formula; symmetry; method; remark; mixing energy relative to Sc3InN and Sc3InC in the Pm-3m structure [meV/atom]
Sc6In2CN; Fm-3m; optB88-vdW; doubtful: it includes the strain energy of another functional's geometry; -8.788